[r2SCAN meta-GGA] SrCr2As2 in #139: Drude plasma frequency = 3.23 eV, Fermi-surface rms average of vF = 4.04 ×10⁵ m/s, resistivity–mean free path product (ρλ) = 19.7 ×10⁻¹⁶ Ω m², smallest intraband plasma frequency = 2.10 eV, plasma frequency along the direction where it is highest = 3.66 eV, ρλ along the most favorable axis = 15.0 ×10⁻¹⁶ Ω m²
[r2SCAN meta-GGA] LaRhAgSn2 in P4/nmm: imaginary part of the interband dielectric function at 0.5 eV = 50, imaginary part of the interband dielectric function at 0.75 eV = 37, imaginary part of the interband dielectric function at 1 eV = 25, imaginary part of the interband dielectric function at 1.25 eV = 20, imaginary part of the interband dielectric function at 1.5 eV = 14, imaginary part of the interband dielectric function at 2 eV = 12
[r2SCAN+rVV10] Mn3Cr2Te8 in #164: Mn-3d N(EF) per eV per Mn atom = 0.19, Cr-3d N(EF) per eV per Cr atom = 0.31, Te-5s N(EF) per eV per Te atom = 0.011, Te-5p N(EF) per eV per Te atom = 0.44
[r2SCAN meta-GGA] CrMnSb2 in #164: Cr-3d N(EF) per eV per Cr atom = 0.36, Mn-3d N(EF) per eV per Mn atom = 0.22, Sb-5s N(EF) per eV per Sb atom = 0.049, Sb-5p N(EF) per eV per Sb atom = 0.32
[HSE06 hybrid DFT] Cs2KCeCl6 in #225: theoretical lowest direct bandgap = 4.74 eV
[r2SCAN meta-GGA] Mg2FeCoGe2 in #72: magnetization M = 0.2 Bohr magnetons per atom
[r2SCAN+U] CsNpPuCl6 in #163: NN Np–Cl separation = 2.77 Å, NN Pu–Cl separation = 2.86 Å, NN Cs–Cl separation = 3.52 Å
[r2SCAN meta-GGA] Ba2LaCu2TaO8 in #123: mean Bader charge on barium atoms = 1.59 e, mean Bader charge on lanthanum atoms = 2.12 e, mean Bader charge on copper atoms = 1.08 e, mean Bader charge on tantalum atoms = 3.00 e, mean Bader charge on oxygen atoms = -1.31 e
[HSE06 hybrid DFT] Zr3TeBr7 in #156: theoretical lowest direct bandgap = 1.31 eV, theoretical E_gap with SO coupling = 1.15 eV
[r2SCAN meta-GGA] Y2Pd5Au5 in C2/m: G = 40.2 GPa, Young's modulus = 110 GPa, transverse contraction ratio = 0.37, crystal density = 13.3 g/cc, bulk modulus = 139 GPa, elastic anisotropy index Aᵁ = 0.72
[r2SCAN meta-GGA] Ag2B4O7 in #2: NN B–O separation = 1.36 Å, NN Ag–O separation = 2.29 Å
[r2SCAN meta-GGA] MgTa4Se8 in #12: electric field gradient (EFG) Vzz at magnesium nuclei = -1.26 ×10²¹ V/m², Mg-site field-gradient asymmetry parameter = 0.46, Mg quadrupolar coupling magnitude = 6.07 MHz, highest Mg NQR frequency = 1.75 MHz
[r2SCAN meta-GGA] CoNi2 in Cmcm: mean Co Bader volume = 10.3 Å³, mean Ni Bader volume = 10.7 Å³
[r2SCAN meta-GGA] NdNiIn in #189: L* value = 80, CIE a* = 1, CIE 1976 b* coordinate = 3, CIE 1976 a,b chroma = 3
[r2SCAN+U] brandtite (Ca2Mn(AsO4)2·2H2O): electric field gradient (EFG) Vzz at calcium nuclei = 2.04 ×10²¹ V/m², Ca-site field-gradient asymmetry parameter = 0.77, Ca quadrupolar coupling magnitude = 2.02 MHz, highest Ca NQR frequency = 0.405 MHz, electric field gradient (EFG) Vzz at manganese nuclei = 3.03 ×10²¹ V/m², Mn-site field-gradient asymmetry parameter = 0.46
[r2SCAN meta-GGA] ZrTi4Ni in #123: Zr 4d electron count per atom (filled states) = 3.3, band center ε_4d − EF of occupied Zr states = -1.43 eV, Ti 3d electron count per atom (filled states) = 2.9, band center ε_3d − EF of occupied Ti states = -1.41 eV, Ni 3d electron count per atom (filled states) = 8.8, band center ε_3d − EF of occupied Ni states = -2.53 eV